First-principles data

With SCAN+rVV10, we obtain for Y4AuHg (space group P4/mmm) a density of states within about 0.2 eV of the Fermi energy of 1.578 states/eV per atom.
With DFT (PBEsol), we obtain for MnCoPd2 (space group C2/m) (on the lattice of MnCoNi2) (remark: doubtful) a density of states within about 0.2 eV of the Fermi energy of 1.361 states/eV per atom, a mean magnitude of the group velocity on the Fermi surface of 2.970 10⁵ m/s, a spin polarisation of the electronic states near the Fermi level of 27.59 % and a largest atomic spin magnetic moment of 1.298 μB.
With MS2, we obtain for austenite (Fe) a density of states within about 0.2 eV of the Fermi energy of 1.021 states/eV per atom, a mean magnitude of the group velocity on the Fermi surface of 3.514 10⁵ m/s, a spin polarisation of the electronic states near the Fermi level of -70.67 % and a largest atomic spin magnetic moment of 2.741 μB. When it is measured, the ordered moment is 0.7 μB (γ, for Fe, neutron diffraction).
Calculations on Ca3YPt4 (space group I4/mmm) (+1.5% uniaxial strain along [001]) with r²SCAN+D3(BJ) yield a density of states within about 0.2 eV of the Fermi energy of 0.301 states/eV per atom, a ΔE vs. the undeformed cell of 1.391 meV atom⁻¹ and a longitudinal stress in uniaxial tension (+) or compression (−) of 1.420 GPa.